Simulation summary

Q: What does r²SCAN give for TiCrAs (P-62m, hexagonal)?
A: The rms displacement along one axis at 298 K (Ti) is 0.073 Å, the rms displacement along one axis at 298 K (Cr) is 0.075 Å and the rms displacement along one axis at 298 K (As) is 0.070 Å.